Within r2SCAN+rVV10, I4/mmm Ba4As2O(001) on F-43m AlSb(110) is found to have an interface separation energy of 0.673 J m-2, a shortest interatomic distance across the interface of 2.32 Å and an interface dipole potential step ΔV of -2.00 eV. Y4C5(010) grown on nickel monosilicide (011) was studied in r2SCAN+rVV10, where its interface separation energy equals 3.07 J m-2, its shortest interatomic distance across the interface equals 1.79 Å and its ΔΦ (Y4C5 relative to NiSi) equals -1.68 eV. Within r2SCAN+rVV10, Y5Ge3(0001) grown on indium arsenide (111)A is found to have a shortest interatomic distance across the interface of 2.56 Å and an interface dipole potential step ΔV of -2.23 eV. The (110) surface of Ca3Hg in Pnma was studied in r2SCAN meta-GGA, where its work function φ equals 2.99 eV. tin dioxide (101) covered by InGaO3(0001), lattice match 2 was studied in r2SCAN+rVV10 with HSE06 band edges, where its valence-band edge of InGaO3 above that of SnO2 equals -0.125 eV and its conduction-band edge of InGaO3 above that of SnO2 equals 0.319 eV. Within r2SCAN+rVV10, SrGd2O4(001) grown on orthorhombic perovskite barium titanate (010) is found to have an interface separation energy of 1.43 J m-2, a shortest interatomic distance across the interface of 1.95 Å and an interface dipole potential step ΔV of 0.150 eV. Within r2SCAN+rVV10, V3B2(201) grown on silver indium sulfide (110) is found to have a shortest interatomic distance across the interface of 2.22 Å and an interface dipole potential step ΔV of -0.562 eV. Within dielectric-dependent PBE0, amorphous Ta0.8Ti0.2O2.4 on 4H-SiC (remark: a learned potential made the glass) is found to have a theoretical gate dielectric bandgap of 5.44 eV. strontium titanate (110) covered by calcium fluoride (110) was studied in r2SCAN+rVV10 with HSE06 band edges, where its valence-band edge of CaF2 above that of SrTiO3 equals -3.03 eV and its conduction-band edge of CaF2 above that of SrTiO3 equals 3.12 eV. Within r2SCAN meta-GGA, TaCo4Ga3 in I4/mmm is found to have an epitaxial strain on MgO(001) at the optimal symmetry-conserving lattice match of 2.2 %, a minimal coincident interface area (MCIA) with MgO(001) at 2% tolerance of 150 Å², an in-plane strain for the best simple symmetry-conserving match to (001)-oriented MgO of 2.2 % and an epitaxial strain on MgO(001) (best simple match) of 2.2 %. Within r2SCAN+rVV10 with HSE06 band edges, a vanadium aluminum carbide (0001) contact on dicalcium silicate (100), lattice match 2 (remark: this method failed a lab check: a barrier's change between two metals on one substrate) is found to have an n-SBH of 1.36 eV and a p-SBH of 4.57 eV. Within r2SCAN+rVV10, zirconium nitride (100) grown on hexagonal carbon(0001) is found to have an interface separation energy of 0.848 J m-2, a shortest interatomic distance across the interface of 2.68 Å and a ΔΦ (ZrN relative to C) of -2.22 eV.